Simulation summary

Compound; Case; Theory; Remark; Result
OH-terminated amorphous SiO₂ (4.1 OH nm⁻²); "reaction O-[C5H10F3Si]* + MoCl5 → O-MoCl4* + [C5H10F3Si]Cl at a full inhibitor layer of (dimethylamino)dimethyl(3,3,3-trifluoropropyl)silane (bound by SiMe2(C2H4CF3)(NMe2) + H* → SiC5H10F3* + C2H7N; 2.1 per nm²), less one molecule per cell,, 1.45 nm² supercell, gas pressure 10 Pa"; transition-state theory on HSE06-D3(BJ)//r2SCAN+rVV10; "not checked against measurements; one patch of a glass that a learned potential made; the slab has a lower form; with estimated vibrations"; base-10 logarithm of the unimolecular rate constant from the adsorbed state in s⁻¹ at 400 °C -5.4
clean (111) surface of copper; "reaction Ru(tmm)(CO)3 → Ru(tmm)(CO)2* + CO* (Ru(tmm)(CO)3 = tricarbonyl(trimethylenemethane)ruthenium) at a full inhibitor layer of hexanethiol (bound by HexSH → C6H13S* + ½ H2; 6.1 per nm²), 1.48 nm² supercell, gas pressure 10 Pa"; transition-state theory on optB88-vdW//r2SCAN+rVV10; "not checked against measurements; a surface atom is drawn up, over an unknown barrier; from a constrained structure, not a true saddle; with estimated vibrations"; base-10 logarithm of the unimolecular rate constant from the adsorbed state in s⁻¹ at 250 °C -69.4
clean (100) surface of TiN; "reaction Ru(cymene)(chd) → Ru(cymene)* + chd* (Ru(cymene)(chd) = (1,3-cyclohexadiene)(p-cymene)ruthenium) at a full inhibitor layer of aniline (bound by aniline → C6H6N* + ½ H2; 4.5 per nm²), less one molecule per cell,, 1.78 nm² supercell, gas pressure 10 Pa"; transition-state theory on optB88-vdW//r2SCAN+rVV10; "not checked against measurements; a structure isn't fully relaxed; from a constrained structure, not a true saddle; its electronic state is in doubt; the inhibitors move aside, over an unknown barrier; with estimated vibrations"; base-10 logarithm of the unimolecular rate constant from the adsorbed state in s⁻¹ at 250 °C -41.4
amorphous Si3N4 with 4.3 NH2 and 4.3 NH per nm²; "reaction N-H* + Hf(NMe2)4 → N-Hf(NMe2)3* + HNMe2 (Hf(NMe2)4 = tetrakis(dimethylamido)hafnium) at a full inhibitor layer of (3-aminopropyl)triethoxysilane (bound by APTES → SiC9H22NO3* + H*; 1.7 per nm²), 1.16 nm² cell, gas at 10 Pa"; transition-state theory on optB88-vdW//r2SCAN+rVV10; "not checked against measurements; an unconfirmed saddle; its edge-sharing tetrahedra may be unusually reactive; one patch of a glass that a learned potential made; the reference layer relaxed to a lower form; the slab has a lower form; with estimated vibrations"; base-10 logarithm of the unimolecular rate constant from the adsorbed state in s⁻¹ at 250 °C 2.6